formula & symmetry & method & theoretical direct band gap [eV] \\
\hline
SiI2 & Pnma & HSE & 1.82 \\